Computed values

When YNbO4 in P21 (-3% biaxial strain in the (001) plane, other dimensions held) is calculated with r2SCAN meta-GGA, the electron band mass is 1.32 m_0.

We ran DFT-LDA on Sn2GeSi5 in Cmm2 (remark: doubtful: the gap is so narrow that the bands may be inverted) and found that its electron band mass is 0.57 m_0.

When HfCl4 in P2/c (-3% uniaxial strain along [001]) is calculated with PBE+D3(BJ) (remark: doubtful), the electron band mass is 2.60 m_0.

When ZrTiO4 in Pmn2_1 (shear strain of +4.5% between the [100] and [010] directions) is calculated with r2SCAN meta-GGA, the electron band mass is 1.01 m_0.

We ran DFT-LDA on AuBiSbCl in R3m (at 1 GPa) and found that its electron band mass is 0.25 m_0.

When hexagonal CsMgCl3 in P6_3/mmc (ε_biax = -0.5% in the (0001) plane) is calculated with r2SCAN meta-GGA, the electron band mass is 0.39 m_0.

When Ga2Al2PAs3 in Cm (uniaxially strained by -1% along [100]) is calculated with DFT (PBEsol), the electron band mass is 0.09 m_0.

We ran DFT (PBE) on RbAgIn2Br8 in P-1 and found that its electron band mass is 0.39 m_0.

When vacancy-ordered double perovskite Rb2TeCl6 in Fm-3m is calculated with GLLB-SC, the electron band mass is 0.79 m_0.

We ran r2SCAN meta-GGA on MgZn4O5 in Imm2 (+1.2% uniaxial strain along [010]) and found that its electron band mass is 0.23 m_0.

We ran mBJ on Cd3Zn2S3Se2 in R3m (-4.5% uniaxial deformation along [1-100], cell otherwise fixed) and found that its electron band mass is 0.23 m_0.

When Cd2PbSSe2 in I-4m2 is calculated with DFT-LDA, the electron band mass is 0.24 m_0.